| Formula | Symmetry | Theory | Formation enthalpy [eV per atom] |
|---|---|---|---|
| monoclinic Ba2La2O5 | P2_1/c | GGA-PBEsol | -3.1 |